Simulation summary

Ba1 Be1 F4 O2 Si1(001) surface in P21 | r2SCAN | E_surf 0.04 J m⁻²